We ran r2SCAN+rVV10 on a Zn monomer at a close-packed step on Au(100) and found that its distance to the nearest Au atom (at the step's foot) is 2.56 Å, its Bader charge (at the step's foot) is 0.56 e and its magnitude of its Hirshfeld spin moment (at the step's foot) is 0.00 μB.